Computed values

r²SCAN run on SrLaRu2Si2 (P4mm) finished: NN Ru–Si separation = 2.41 Å, NN La–Ru separation = 3.05 Å, NN Sr–Ru separation = 3.22 Å
r²SCAN+U run on KFe2(PO4)2 (P21/c) finished: 2p-projected electron count per O site in the occupied bands = 5.1, band center ε_2p − E_VBM of occupied O states = -4.46 eV
r²SCAN run on SrLa2ThN4 (Fmm2) finished: average Bader charge of Sr = 1.43 e, average Bader charge of La = 1.82 e, average Bader charge of Th = 2.29 e, average Bader charge of N = -1.84 e
r²SCAN run on Ni7GaB2 (I4/mmm) finished: formation energy per atom = -0.25 eV atom⁻¹
r²SCAN run on Sc3IrIn3Sn2 (P-62m) finished: product of resistivity and electron mean free path along the least favourable axis = 35.8 ×10⁻¹⁶ Ω m²
HSE06 run on IrNb3S8 (C2/c) finished: calculated band gap including spin-orbit coupling = 0.00 eV
r²SCAN run on Ni3RhSi4 (Pm) finished: absorption cross section per unit volume of a small sphere in water from 400 to 700 nm = 12 μm²/μm³, absorption cross section per unit volume of a small sphere in water from 700 to 1350 nm = 6.7 μm²/μm³
r²SCAN run on Y3Co4Al12 (P6_3/mmc) (remark: metallic, and in good metals electrons carry most of the heat) finished: bulk/shear modulus ratio = 1.24, speed of longitudinal sound waves = 7.37 km s⁻¹, shear sound velocity = 4.59 km s⁻¹, mean acoustic wave velocity = 5.06 km s⁻¹, T_Debye = 603 K, minimum lattice contribution to the thermal conductivity = 1.5 W/m-K